Calculated properties

clean Ta(110), ordered monolayer of the carboxylic acid C19H38O2 (R-COOH → RCOO* + ½ H2, R = octadecyl)
functional: optB88-vdW on rev-vdW-DF2 geometries
remark: not checked against measurements; a small difference, which magnifies errors; at one density or more, a carboxylate has bent over, and binds through its carbon too
grafting energy per additional molecule between grafting densities of 3.72 and 4.35 nm⁻² (negative = favourable): -3.7 eV
grafting energy per additional molecule between grafting densities of 4.35 and 5.21 nm⁻² (negative = favourable): -4.7 eV

clean Ag(111), ordered monolayer of the phosphonic acid C12H27O3P (R-PO(OH)2 → RPO3H* + ½ H2, R = dodecyl)
functional: r²SCAN+rVV10 on rev-vdW-DF2 geometries
remark: not checked against measurements; a small difference, which magnifies errors
grafting energy per additional molecule between grafting densities of 3.47 and 3.97 nm⁻² (negative = favourable): -2.9 eV
grafting energy per additional molecule between grafting densities of 3.97 and 4.63 nm⁻² (negative = favourable): -1.9 eV

uncoated rutile-phase GeO₂(110), ordered monolayer of the carboxylic acid C11H5F17O2 (R-COOH → RCOO* + H*, R = 1H,1H,2H,2H-perfluorodecyl, H* on a surface anion)
functional: rev-vdW-DF2
remark: not checked against measurements; sensitive to the slab's thickness; a small difference, which magnifies errors
grafting energy per additional molecule between grafting densities of 2.24 and 2.80 nm⁻² (negative = favourable): -2.7 eV
grafting energy per additional molecule between grafting densities of 2.80 and 3.74 nm⁻² (negative = favourable): -1.1 eV

bare (110)-oriented RuO₂ surface, ordered monolayer of the sulfonic acid C8H18O3S (R-SO3H → RSO3* + H*, R = octyl, H* on a surface anion)
functional: rev-vdW-DF2
remark: not checked against measurements; r2SCAN+rVV10's magnetism here may be an artefact; a small difference, which magnifies errors; at one density or more, without spin, though the layer may be magnetic
grafting energy per additional molecule between grafting densities of 2.55 and 3.40 nm⁻² (negative = favourable): -1.5 eV